Simulation summary

dissociation of an isolated GaClI$_{2}$ molecule into GaI$_{2}$ and Cl⁻ upon capture of a free electron | B2GP-PLYP-D3(BJ)//ωB97X-D3(BJ) (remark: not checked against measurements) | thermochemical threshold E$_{th}$(0 K): 0.43 eV
gas-phase dissociative electron attachment e⁻ + Hmmp → CH3OCH2C(CH3)OH⁻ + CH3, parent molecule: 1-methoxy-2-methyl-2-propanol | B2GP-PLYP-D3(BJ)//ωB97X-D3(BJ) (remark: not checked against measurements) | thermochemical threshold E$_{th}$(0 K): 3.51 eV